compound; symmetry; system; method; remark; net μ_spin per cell [Bohr magnetons]; highest spin magnetic moment among all atomic sites [Bohr magnetons]
Al₄As₃Ga₂P₃; P3m1; Hg(Al) center (site 4 of 4), 1 of 16 replaced; PBEsol+D3(BJ); doubtful: the moment doesn't fit the electron count, so bands are partly filled on this k-mesh; 0.556; 0.053